Q: What does r2SCAN give for CaNb2O6 (Pbam)?
A: The dE_g/dP is 5.3 meV/GPa, the theoretical volume deformation potential of the band gap aV is -0.61 eV, the theoretical change in the smallest direct energy gap per unit volumetric strain is 0.98 eV and the bulk modulus −V(∂P/∂V) is 115 GPa.

Task: estimate the r2SCAN+U result for Mo2NbO6 (P42nm).
Answer: dE_g/dP -6.4 meV/GPa, theoretical volume deformation potential of the band gap aV 1.48 eV, theoretical change in the smallest direct energy gap per unit volumetric strain 1.62 eV, logarithmic volume derivative of the magnetic moment 0.30 and bulk modulus −V(∂P/∂V) 232 GPa

Q: What does r2SCAN+rVV10 give for Ba2PtSe (R-3m)?
A: The dE_g/dP is -14.6 meV/GPa, the theoretical volume deformation potential of the band gap aV is 0.61 eV, the theoretical change in the smallest direct energy gap per unit volumetric strain is 0.60 eV and the bulk modulus −V(∂P/∂V) is 41.4 GPa.

Q: What does r2SCAN+rVV10 give for Ag2As2BaSr (P-3m1)?
A: The dE_g/dP is 66.8 meV/GPa, the theoretical volume deformation potential of the band gap aV is -3.54 eV, the theoretical change in the smallest direct energy gap per unit volumetric strain is -3.54 eV and the bulk modulus −V(∂P/∂V) is 53.0 GPa.

Q: What does r2SCAN give for pyrochlore thulium stannate (remark: 4f levels left out)?
A: The dE_g/dP is 33.7 meV/GPa, the theoretical volume deformation potential of the band gap aV is -6.52 eV, the theoretical change in the smallest direct energy gap per unit volumetric strain is -6.52 eV and the bulk modulus −V(∂P/∂V) is 194 GPa.

Q: What does r2SCAN+rVV10 give for Rb3TaS4 (Pnma)?
A: The dE_g/dP is -10.1 meV/GPa, the theoretical volume deformation potential of the band gap aV is 0.20 eV, the theoretical change in the smallest direct energy gap per unit volumetric strain is 0.20 eV and the bulk modulus −V(∂P/∂V) is 20.0 GPa.

Q: What does r2SCAN+U give for Bi3Cr4O12Y (Pm)?
A: The dE_g/dP is 8.6 meV/GPa, the theoretical volume deformation potential of the band gap aV is -1.68 eV, the theoretical change in the smallest direct energy gap per unit volumetric strain is -2.03 eV, the logarithmic volume derivative of the magnetic moment is 0.25 and the bulk modulus −V(∂P/∂V) is 194 GPa.

Q: What does r2SCAN give for CuF6PdSr (P312)?
A: The dE_g/dP is -9.1 meV/GPa, the theoretical volume deformation potential of the band gap aV is 0.61 eV, the theoretical change in the smallest direct energy gap per unit volumetric strain is 0.43 eV, the logarithmic volume derivative of the magnetic moment is 0.02 and the bulk modulus −V(∂P/∂V) is 66.6 GPa.

Task: estimate the r2SCAN+rVV10 result for SSi2Te3 (Cm).
Answer: dE_g/dP -310 meV/GPa, theoretical volume deformation potential of the band gap aV 3.16 eV, theoretical change in the smallest direct energy gap per unit volumetric strain 2.06 eV and bulk modulus −V(∂P/∂V) 10.2 GPa

Task: estimate the r2SCAN+rVV10 result for B3H3O6 (Pnma).
Answer: dE_g/dP 143 meV/GPa, theoretical volume deformation potential of the band gap aV -2.64 eV, theoretical change in the smallest direct energy gap per unit volumetric strain -2.65 eV and bulk modulus −V(∂P/∂V) 18.4 GPa

Task: estimate the r2SCAN result for LiAc(CO3)2 (C2/c).
Answer: dE_g/dP 22.1 meV/GPa, theoretical volume deformation potential of the band gap aV -1.96 eV, theoretical change in the smallest direct energy gap per unit volumetric strain -1.53 eV and bulk modulus −V(∂P/∂V) 88.7 GPa

Q: What does r2SCAN give for Se8V9 (P1)?
A: The dE_g/dP is 0.8 meV/GPa, the theoretical volume deformation potential of the band gap aV is -0.05 eV, the theoretical change in the smallest direct energy gap per unit volumetric strain is 0.56 eV, the logarithmic volume derivative of the magnetic moment is 0.92 and the bulk modulus −V(∂P/∂V) is 58.0 GPa.

Task: estimate the r2SCAN+rVV10 result for CuLaSe3Sn (P21/m).
Answer: dE_g/dP -91.6 meV/GPa, theoretical volume deformation potential of the band gap aV 3.56 eV and bulk modulus −V(∂P/∂V) 38.9 GPa

Task: estimate the r2SCAN result for BaIrO6Pt (P312).
Answer: dE_g/dP -4.3 meV/GPa, theoretical volume deformation potential of the band gap aV 0.41 eV, logarithmic volume derivative of the magnetic moment 0.13 and bulk modulus −V(∂P/∂V) 94.6 GPa

Task: estimate the r2SCAN result for BaCaO6Ti2 (Amm2).
Answer: dE_g/dP -2.1 meV/GPa, theoretical volume deformation potential of the band gap aV 0.16 eV and bulk modulus −V(∂P/∂V) 74.1 GPa

Task: estimate the r2SCAN result for La5Nb2O12 (C2/m).
Answer: dE_g/dP -3.1 meV/GPa, theoretical volume deformation potential of the band gap aV 0.44 eV, theoretical change in the smallest direct energy gap per unit volumetric strain 0.70 eV, logarithmic volume derivative of the magnetic moment 0.49 and bulk modulus −V(∂P/∂V) 141 GPa

Q: What does r2SCAN give for Al2GeO5 (Pnnm)?
A: The dE_g/dP is 23.8 meV/GPa, the theoretical volume deformation potential of the band gap aV is -3.54 eV, the theoretical change in the smallest direct energy gap per unit volumetric strain is -3.54 eV and the bulk modulus −V(∂P/∂V) is 149 GPa.

Q: What does r2SCAN+U+rVV10 give for α-MnC2O4·2H2O?
A: The dE_g/dP is -108 meV/GPa, the theoretical volume deformation potential of the band gap aV is 2.16 eV, the theoretical change in the smallest direct energy gap per unit volumetric strain is 2.12 eV, the logarithmic volume derivative of the magnetic moment is 0.01 and the bulk modulus −V(∂P/∂V) is 20.1 GPa.

Q: What does r2SCAN+rVV10 give for scandium sesquitelluride (Immm)?
A: The dE_g/dP is -101 meV/GPa, the theoretical volume deformation potential of the band gap aV is 3.78 eV, the theoretical change in the smallest direct energy gap per unit volumetric strain is 0.40 eV and the bulk modulus −V(∂P/∂V) is 37.4 GPa.

Task: estimate the r2SCAN result for O11Sr3Te4 (P-1).
Answer: dE_g/dP -30.0 meV/GPa, theoretical volume deformation potential of the band gap aV 1.15 eV, theoretical change in the smallest direct energy gap per unit volumetric strain 0.69 eV and bulk modulus −V(∂P/∂V) 38.4 GPa

Task: estimate the r2SCAN result for O6RhScSr3 (R-3c).
Answer: dE_g/dP 16.4 meV/GPa, theoretical volume deformation potential of the band gap aV -2.03 eV, theoretical change in the smallest direct energy gap per unit volumetric strain -2.17 eV and bulk modulus −V(∂P/∂V) 124 GPa

Task: estimate the r2SCAN+rVV10 result for SnSO4 (Pnma).
Answer: dE_g/dP -96.4 meV/GPa, theoretical volume deformation potential of the band gap aV 2.55 eV, theoretical change in the smallest direct energy gap per unit volumetric strain 0.72 eV and bulk modulus −V(∂P/∂V) 26.5 GPa

Q: What does r2SCAN give for RhYZn4 (F-43m)?
A: The dE_g/dP is 13.3 meV/GPa, the theoretical volume deformation potential of the band gap aV is -1.60 eV, the theoretical change in the smallest direct energy gap per unit volumetric strain is -1.63 eV and the bulk modulus −V(∂P/∂V) is 120 GPa.

Task: estimate the r2SCAN+U result for Zn2MnF6 (R3).
Answer: dE_g/dP 3.5 meV/GPa, theoretical volume deformation potential of the band gap aV -0.20 eV, theoretical change in the smallest direct energy gap per unit volumetric strain -0.20 eV, logarithmic volume derivative of the magnetic moment 0.00 and bulk modulus −V(∂P/∂V) 58.7 GPa

Q: What does r2SCAN+U give for F5MnNa2 (P21/c)?
A: The dE_g/dP is -30.7 meV/GPa, the theoretical volume deformation potential of the band gap aV is 1.33 eV, the theoretical change in the smallest direct energy gap per unit volumetric strain is 1.30 eV, the logarithmic volume derivative of the magnetic moment is 0.07 and the bulk modulus −V(∂P/∂V) is 43.3 GPa.

Task: estimate the r2SCAN+rVV10 result for H8LiNO8P2 (P21/c).
Answer: dE_g/dP 112 meV/GPa, theoretical volume deformation potential of the band gap aV -4.00 eV, theoretical change in the smallest direct energy gap per unit volumetric strain -4.24 eV and bulk modulus −V(∂P/∂V) 35.6 GPa

Task: estimate the r2SCAN result for KBO2 (R-3c).
Answer: dE_g/dP 130 meV/GPa, theoretical volume deformation potential of the band gap aV -4.31 eV, theoretical change in the smallest direct energy gap per unit volumetric strain -4.31 eV and bulk modulus −V(∂P/∂V) 33.3 GPa

Task: estimate the r2SCAN result for O5SeTa (P1).
Answer: dE_g/dP 78.3 meV/GPa, theoretical volume deformation potential of the band gap aV -2.45 eV, theoretical change in the smallest direct energy gap per unit volumetric strain -2.08 eV and bulk modulus −V(∂P/∂V) 31.3 GPa

Task: estimate the r2SCAN+rVV10 result for C6H6N4S4 (C2/c).
Answer: dE_g/dP -68.5 meV/GPa, theoretical volume deformation potential of the band gap aV 0.83 eV, theoretical change in the smallest direct energy gap per unit volumetric strain 0.71 eV and bulk modulus −V(∂P/∂V) 12.1 GPa

Q: What does r2SCAN+rVV10 give for KRbS (Pnma)?
A: The dE_g/dP is 197 meV/GPa, the theoretical volume deformation potential of the band gap aV is -4.19 eV, the theoretical change in the smallest direct energy gap per unit volumetric strain is -4.19 eV and the bulk modulus −V(∂P/∂V) is 21.3 GPa.

Task: estimate the r2SCAN result for tribarium tungstate (P-1).
Answer: dE_g/dP 11.5 meV/GPa, theoretical volume deformation potential of the band gap aV -0.94 eV, theoretical change in the smallest direct energy gap per unit volumetric strain -1.55 eV and bulk modulus −V(∂P/∂V) 81.4 GPa

Q: What does r2SCAN+rVV10 give for Ag2F4MoO2 (C2/m)?
A: The dE_g/dP is -41.3 meV/GPa, the theoretical volume deformation potential of the band gap aV is 1.83 eV, the theoretical change in the smallest direct energy gap per unit volumetric strain is 1.25 eV and the bulk modulus −V(∂P/∂V) is 44.4 GPa.